Calculated properties

monoclinic HfO2 (P21/c), S on O's site next to Sc on Hf's site, charge +3, at a 3-fold site of O, C1 symmetry
functional: r2SCAN meta-GGA
mean distance from S to 2 O neighbours (for the defect's S): 1.646 Å
net spin moment: 0 μB